## F6 Fe1 Rb1 (#166)
MS-B86bl results
hole mass (harmonic mean over directions): 6.405 m_e
largest spin moment on one atom: 2.379 μB

## Ba2 La1 O6 Ta1 (#148)
hybrid DFT (HSE06) results
calculated band gap: 5.17 eV

## CdSc4Ir2 (R-3m)
MS2 results
density of states within about 0.2 eV of the Fermi level: 0.661 states/eV per atom

## VPt3Se4Te4 (P3m1), spins ferromagnetic
HSE06+D3(BJ) results
density of states within about 0.4 eV of the Fermi level: 0.190 states/eV per atom
spin polarisation near the Fermi level: 16.91 %
largest spin moment on one atom: 1.976 μB